First-principles data

[r2SCAN+U] Sr2GdUO6 (space group Fm-3m): U–O nearest-neighbor distance = 2.13 Å, Gd–O nearest-neighbor distance = 2.23 Å, Sr–O nearest-neighbor distance = 3.08 Å